* baddeleyite-type hafnium dioxide, Mg atom occupying a Hf lattice site, net spin 1 μB at charge +1 and 0 μB at charge 0: HISS (remark: the same atoms are lower as another defect; this method missed its lab check) (1+/0) defect level above the top of the valence band 1.18 eV, donor ionization energy (1+/0) 5.40 eV
* 4H-carborundum, interstitial Au atom, net spin 1 μB at charge +2 and 0 μB at charge +1, in a metastable form at charge +1: DD-r2SCAN (2+/1+) defect level above the top of the valence band 0.64 eV, (2+/1+) defect level below the bottom of the conduction band 2.86 eV
* β-trisilicon tetranitride, Na atom occupying a Si lattice site: r2SCAN with HSE06 band edges (remark: an unsure finite-size correction; the host's gap may be too narrow) (2-/3-) defect level above the top of the valence band 2.61 eV, (2-/3-) defect level below the bottom of the conduction band 3.16 eV